Computed values

LuTa5C6 [C2/m], (131) surface | r²SCAN | surface energy: 1.64 J/m²
Ho₃Ga₅(112) surface [No. 63] | r²SCAN | surface energy: 1.30 J/m²
double perovskite Ba₂MgMoO₆(110) surface | r2SCAN+rVV10 | surface energy: 1.31 J/m²
VRu6Ir2 [Cmcm], (010) surface | r²SCAN | surface energy: 2.99 J/m²
Ni(NO3)2 [P-1], (010) surface | r2SCAN+U+rVV10 | surface energy: 0.28 J/m²
tetragonal calcium titanium trioxide(112) surface [No. 140] | r²SCAN | surface energy: 1.19 J/m²
MgCdSiS₄(100) surface [No. 82] | r2SCAN+rVV10 | surface energy: 0.57 J/m²
ScZn₃As₃(202̄1) surface [No. 186] | r²SCAN (remark: may be polar) | surface energy: 0.62 J/m²